{"compound": "GaAs", "system": "vacancy–Se complex (VGa–SeAs), most stable geometry for each charge state", "method": "r2SCAN", "remark": "the spin is unsure", "lowest principal elastic dipole moment at charge 0 (positive sign: defect expands the lattice) [eV]": -7.5, "second-largest principal component of the elastic dipole tensor for charge state 0 (positive if the defect expands the lattice) [eV]": -7.5, "largest principal value of the elastic dipole tensor in charge state 0 (positive for lattice expansion) [eV]": 0.0}
{"compound": "ZrSi2", "space_group": "Cmcm", "system": "interstitial Cl, most stable site, Cl takes a site of Si and pushes that atom out, Cl next to 2 Zr and 7 Si, host Si displaced off the lattice sites, Cl taken from Cl2 gas", "method": "r2SCAN", "remark": "not checked against measurements", "E_sol (no ZPE) [eV]": 3.82, "dissolution energy including zero-point vibrational energy [eV]": 3.84}
{"compound": "H-covered Ge(001)-2×1", "system": "reaction GeH3(g) + H* → GeH4(g) (abstraction by a radical) at a surface Ge atom, 2.56 nm² cell", "method": "HSE06-D3(BJ)//r2SCAN+rVV10 with a CCSD(T) cluster correction", "remark": "not checked against measurements", "ΔE_ads before reaction (negative if bound) [eV]": -0.22, "energy change on going from the separated reactants to the separated products [eV]": -0.57, "energy of reaction from isolated reactants to adsorbed products, before any product desorbs [eV]": -0.87, "E_des (product) [eV]": 0.31}
{"compound": "a Ge dangling bond (backed by two Si and one Ge) near the interface of SiO2 on relaxed Si0.5Ge0.5(001)", "system": "0.9 Å into the Si0.5Ge0.5 from interface 1, total charge 0, reaction: Ge-H + H′2 → Ge-H′ + HH′", "method": "r2SCAN+rVV10", "remark": "one path at one site in one model; the same calculation in HSE06 missed its lab check", "E_IS − [E(neutral passivated site) + E(H2, gas)] [eV]": -0.10, "product-state energy referenced to the isolated neutral passivated defect and gaseous H2 [eV]": -0.10}
{"compound": "ZrC", "space_group": "Fm-3m", "system": "Mg migration by the interstitial mechanism", "method": "optB86b-vdW on r2SCAN geometries", "remark": "not checked against measurements", "migration barrier in all three dimensions [eV]": 1.48, "solution energy at the highest saddle point, relative to bulk Mg [eV]": 8.34}
{"compound": "reaction Al(CH3CH(CH2)CH3)3* + Ni(tmeda)Cl2* → Al(CH3CH(CH2)CH3)3Cl* + Ni(tmeda)Cl* on Al-terminated Ni2Al3(10-11)", "system": "tmeda: tetramethylethylenediamine", "method": "harmonic transition-state theory on rev-vdW-DF2", "remark": "this method missed its lab check on barriers; the barrier may be far too high, as the path may not begin at the reactant's lowest pose; only an estimate, as no saddle converged", "log₁₀(k_1/s⁻¹), forward step, per site with θ = 1 for each adsorbed reactant, T = 200 °C": 9.0, "log₁₀(k_1/s⁻¹), forward step, per site with θ = 1 for each adsorbed reactant, T = 300 °C": 9.8, "log₁₀(k_1/s⁻¹), forward step, per site with θ = 1 for each adsorbed reactant, T = 400 °C": 10.4, "log10 of the site-normalized backward rate constant in s⁻¹ at unit coverages, 300 °C": 6.3}
{"compound": "HfB2", "space_group": "P6/mmm", "system": "interstitial W diffusion", "method": "optB86b-vdW on r2SCAN geometries", "remark": "not checked against measurements; may not be converged with the cell's size; a lower path may be missing", "solution energy at the highest saddle point, relative to bulk W [eV]": 15.71}
{"compound": "bixbyite In2O3", "system": "vacancy–Si complex (VIn–SiIn), charge -2, C1 symmetry, local vibrational mode: the highest of 4, mainly a stretch of O-Si", "method": "HSE06 at r2SCAN's lattice", "remark": "its lab check passed, but had no case like this", "vibrational frequency in the harmonic approximation [1/cm]": 927}